Calculated properties

When B migration by the interstitial mechanism in 4H-SiC [P63mc] (path: the lowest for long-range travel within one plane, charge +3) is calculated with DFT-HSE06 (remark: a rival form or path lies close; not checked against measurements), the lowest principal value of the saddle's elastic dipole less the ground state's orientation average (positive if it expands the crystal) is -0.7 eV, the middle principal value of the saddle's elastic dipole less the ground state's orientation average (positive if it expands the crystal) is 6.1 eV and the highest principal value of the saddle's elastic dipole less the ground state's orientation average (positive if it expands the crystal) is 11.1 eV.
When S migration by the interstitial mechanism in monoclinic HfO2 [P21/c] (path: the lowest for long-range travel within one plane, charge +2) is calculated with DFT-HSE06 (remark: a rival form or path lies close; not checked against measurements), the lowest principal value of the saddle's elastic dipole less the ground state's orientation average (positive if it expands the crystal) is -1.8 eV, the middle principal value of the saddle's elastic dipole less the ground state's orientation average (positive if it expands the crystal) is 9.1 eV and the highest principal value of the saddle's elastic dipole less the ground state's orientation average (positive if it expands the crystal) is 21.4 eV.